Computed values

formula, symmetry, case, functional, remark, isotropic hyperfine coupling constant a_iso for ¹¹⁵In [MHz], ¹¹⁵In dipolar hyperfine coupling T (A∥ = A_iso + 2T) [MHz]
bixbyite In2O3, Ia-3, "Na on In's site, charge -1, spin 1/2, on the In site with 6 O at a mean 2.18 Å, about C1 symmetry, nucleus: In with 6 O at 2.12 to 2.22 Å, 2.16 Å from the atom with the most spin", DD-PBE0 on HSE06 geometries, this charge is never the stable one; the isotropic part lacks core polarization, -106, -2.27